{"formula": "Zn(fluoropyrazine)2SiF6 at −1.5% strain", "xc": "VASP (PBE-D3)", "PLD [angstrom]": 3.10, "CO2 binding strength [kJ mol⁻¹]": 51.4, "C2H2 binding strength [kJ mol⁻¹]": 57.6, "Xe binding energy [kJ mol⁻¹]": 31.9}
{"formula": "Mg(pyz)2(TiF6)", "xc": "Our DFT code (PBE-D4)", "PLD [angstrom]": 3.58, "CO2 binding strength [kJ mol⁻¹]": 48.6, "C2H2 binding strength [kJ mol⁻¹]": 51.8, "Xe binding energy [kJ mol⁻¹]": 35.2}
{"formula": "Cd(pyrazine)(triazine)NbOF5", "xc": "r2SCAN-D4 geometry with van der Waals radii", "PLD [angstrom]": 4.05}
{"formula": "Cd(pyz)2(TaOF5)", "xc": "VASP (PBE-D3)", "PLD [angstrom]": 4.28, "CO2 binding strength [kJ mol⁻¹]": 40.9, "C2H2 binding strength [kJ mol⁻¹]": 42.4}
{"formula": "+2% strained MOF Cu(pyz)2NbOF5", "xc": "Our DFT code (PBE-D4)", "PLD [angstrom]": 3.79, "CO2 binding strength [kJ mol⁻¹]": 48.8, "C2H2 binding strength [kJ mol⁻¹]": 55.9, "Xe binding energy [kJ mol⁻¹]": 38.7}
{"formula": "+0.9% strained MOF Mg(pyz)2NbOF5", "xc": "Our DFT code (PBE-D4)", "PLD [angstrom]": 3.54, "CO2 binding strength [kJ mol⁻¹]": 45.7, "C2H2 binding strength [kJ mol⁻¹]": 48.7, "Xe binding energy [kJ mol⁻¹]": 33.7}
{"formula": "+1.25% strained MOF Mg(pyz)2SiF6", "xc": "r2SCAN-D4 geometry with van der Waals radii", "PLD [angstrom]": 3.65}
{"formula": "+0.5% strained MOF Ni(pyz)2SnF6", "xc": "Our DFT code (rVV10)", "PLD [angstrom]": 3.06, "CO2 binding strength [kJ mol⁻¹]": 67.9, "C2H2 binding strength [kJ mol⁻¹]": 67.1, "Xe binding energy [kJ mol⁻¹]": 48.4}
{"formula": "Zn(aminopyrazine)(pyrazine)SiF6 at +0.6% strain", "xc": "Our DFT code (PBE-D4)", "PLD [angstrom]": 3.15, "Xe binding energy [kJ mol⁻¹]": 35.1}
{"formula": "Zn(pyrazine)2SiF6", "xc": "r2SCAN-D4 geometry with van der Waals radii", "PLD [angstrom]": 3.47}
{"formula": "Mg(pyz)2(GeF6)", "xc": "r2SCAN-D4 geometry with van der Waals radii", "PLD [angstrom]": 3.53}